GaInO4Zn [P2/m, No. 10], vacancy–Zn defect pair (Va_Ga–Zn_Ga), alloy with ordered site occupancy / PBE0 (remark: Zn_Ga–v_Ga(+1) can rearrange into a lower defect; the host may rearrange around Zn_Ga–v_Ga(+1); the host may rearrange around v_Ga(0); v_Ga can rearrange into a lower defect) / binding energy Eb (Zn_Ga (q = +1) + Va_Ga (q = 0) ⇌ (Zn_Ga–Va_Ga) (q = +1), isolated defects minus complex) 1.53 eV